Q: What does DFT-r2SCAN give for La3YV4O16 (C222)?
A: The maximum TSM electromechanical coupling k² is 0.0 %, the largest thin-film piezoelectric coefficient e31,f is 0.06 C/m² and the maximum piezoelectric energy-harvesting figure of merit (FOM) is 0.04 GPa.

Task: estimate the r2SCAN+rVV10 and r2SCAN result for MgBe2Te3 (Cc, #9).
Answer: maximum TSM electromechanical coupling k² 0.1 %, largest thin-film piezoelectric coefficient e31,f 0.06 C/m² and maximum piezoelectric energy-harvesting figure of merit (FOM) 0.1 GPa

Q: What does DFT-r2SCAN give for gehlenite (Ca2Al2SiO7)?
A: The maximum TSM electromechanical coupling k² is 3.6 %, the largest thin-film piezoelectric coefficient e31,f is 0.44 C/m² and the maximum piezoelectric energy-harvesting figure of merit (FOM) is 2.4 GPa.

Q: What does r2SCAN+rVV10 and r2SCAN give for AgGaSnSe4 (I-4, #82)?
A: The maximum TSM electromechanical coupling k² is 1.8 %, the largest thin-film piezoelectric coefficient e31,f is 0.22 C/m² and the maximum piezoelectric energy-harvesting figure of merit (FOM) is 0.5 GPa.

Task: estimate the r2SCAN+U and HSE06 result for SrLaMo2O8 (I-4).
Answer: maximum TSM electromechanical coupling k² 1.2 %, largest thin-film piezoelectric coefficient e31,f 0.38 C/m² and maximum piezoelectric energy-harvesting figure of merit (FOM) 1.3 GPa

Task: estimate the r2SCAN+rVV10 and r2SCAN result for ordered AgAlTe1.5Se0.5 (C2, #5).
Answer: maximum TSM electromechanical coupling k² 1.6 %, largest thin-film piezoelectric coefficient e31,f 0.18 C/m² and maximum piezoelectric energy-harvesting figure of merit (FOM) 0.4 GPa

Q: What does DFT-r2SCAN give for Ca3Lu4O9 (R3, #146)?
A: The maximum TSM electromechanical coupling k² is 2.7 %, the largest thin-film piezoelectric coefficient e31,f is 0.59 C/m² and the maximum piezoelectric energy-harvesting figure of merit (FOM) is 2.6 GPa.

Q: What does DFT-r2SCAN give for NaSb3F10 (P6_3, #173)?
A: The maximum TSM electromechanical coupling k² is 8.5 %, the largest thin-film piezoelectric coefficient e31,f is 0.14 C/m² and the maximum piezoelectric energy-harvesting figure of merit (FOM) is 0.31 GPa.

Q: What does DFT-r2SCAN give for BaAg2SiSeS3 (P1, #1)?
A: The maximum TSM electromechanical coupling k² is 1.4 %, the largest thin-film piezoelectric coefficient e31,f is 0.33 C/m² and the maximum piezoelectric energy-harvesting figure of merit (FOM) is 0.85 GPa.

Q: What does DFT-r2SCAN give for Hf2FePdSb2 (I-42d, #122)?
A: The maximum TSM electromechanical coupling k² is 1.2 %, the largest thin-film piezoelectric coefficient e31,f is 0.62 C/m² and the maximum piezoelectric energy-harvesting figure of merit (FOM) is 1.6 GPa.

Q: What does DFT-r2SCAN give for MgAl4S7 (Pmn2_1, #31)?
A: The maximum TSM electromechanical coupling k² is 8.3 %, the largest thin-film piezoelectric coefficient e31,f is 0.38 C/m² and the maximum piezoelectric energy-harvesting figure of merit (FOM) is 1.9 GPa.

Q: What does DFT-r2SCAN give for Ba3Sc2Ge4O14 (C2, #5)?
A: The maximum TSM electromechanical coupling k² is 4.5 %, the largest thin-film piezoelectric coefficient e31,f is 0.68 C/m² and the maximum piezoelectric energy-harvesting figure of merit (FOM) is 4.5 GPa.

Q: What does r2SCAN+rVV10 and r2SCAN give for ordered ZnTe0.75Se0.25 (P-43m, #215)?
A: The maximum TSM electromechanical coupling k² is 0.1 %, the largest thin-film piezoelectric coefficient e31,f is 0.05 C/m² and the maximum piezoelectric energy-harvesting figure of merit (FOM) is 0 GPa.

Task: estimate the DFT-r2SCAN result for LaWBO6 (P21).
Answer: maximum TSM electromechanical coupling k² 8.6 %, largest thin-film piezoelectric coefficient e31,f 0.97 C/m² and maximum piezoelectric energy-harvesting figure of merit (FOM) 7.1 GPa

Q: What does r2SCAN+rVV10 and r2SCAN give for AgIn5Se4S4 (P-42m, #111)?
A: The maximum TSM electromechanical coupling k² is 3.7 %, the largest thin-film piezoelectric coefficient e31,f is 0.30 C/m² and the maximum piezoelectric energy-harvesting figure of merit (FOM) is 1.1 GPa.

Task: estimate the r2SCAN and HSE06 result for CuZrTiO5 (P2_12_12_1, #19).
Answer: maximum TSM electromechanical coupling k² 0.1 %, largest thin-film piezoelectric coefficient e31,f 0.22 C/m² and maximum piezoelectric energy-harvesting figure of merit (FOM) 0.23 GPa

Task: estimate the r2SCAN and HSE06 result for Cu4ZnFeGe2S8 (Amm2, #38).
Answer: maximum TSM electromechanical coupling k² 0.0 %, largest thin-film piezoelectric coefficient e31,f 0.05 C/m² and maximum piezoelectric energy-harvesting figure of merit (FOM) 0.04 GPa

Q: What does r2SCAN+rVV10 and r2SCAN give for Sn3GeS4 (Pm)?
A: The maximum TSM electromechanical coupling k² is 1.5 %, the largest thin-film piezoelectric coefficient e31,f is 0.32 C/m² and the maximum piezoelectric energy-harvesting figure of merit (FOM) is 0.41 GPa.

Q: What does r2SCAN+U and HSE06 give for TiV2O6 (Cm)?
A: The maximum TSM electromechanical coupling k² is 6.3 %, the largest thin-film piezoelectric coefficient e31,f is 2.02 C/m² and the maximum piezoelectric energy-harvesting figure of merit (FOM) is 18.3 GPa.

Task: estimate the r2SCAN+rVV10 and r2SCAN result for ordered Cd0.6Zn0.4Te0.2Se0.8 (Imm2, #44).
Answer: maximum TSM electromechanical coupling k² 0.9 %, largest thin-film piezoelectric coefficient e31,f 0.16 C/m² and maximum piezoelectric energy-harvesting figure of merit (FOM) 0.3 GPa

Q: What does DFT-r2SCAN give for ordered inverse spinel MgGa2O4 (P4_122, #91)?
A: The maximum TSM electromechanical coupling k² is 0.0 %, the largest thin-film piezoelectric coefficient e31,f is 0.02 C/m² and the maximum piezoelectric energy-harvesting figure of merit (FOM) is 0 GPa.

Task: estimate the DFT-r2SCAN result for GaAl2N3 (Cm, #8).
Answer: maximum TSM electromechanical coupling k² 4.1 %, largest thin-film piezoelectric coefficient e31,f 0.83 C/m² and maximum piezoelectric energy-harvesting figure of merit (FOM) 7.9 GPa

Task: estimate the r2SCAN+rVV10 and r2SCAN result for CuInSiTe4 (I-4, #82).
Answer: maximum TSM electromechanical coupling k² 0.9 %, largest thin-film piezoelectric coefficient e31,f 0.19 C/m² and maximum piezoelectric energy-harvesting figure of merit (FOM) 0.35 GPa

Task: estimate the r2SCAN+U and HSE06 result for NiTi3Sn2(PO4)6 (R3, #146).
Answer: maximum TSM electromechanical coupling k² 1.2 %, largest thin-film piezoelectric coefficient e31,f 0.22 C/m² and maximum piezoelectric energy-harvesting figure of merit (FOM) 0.43 GPa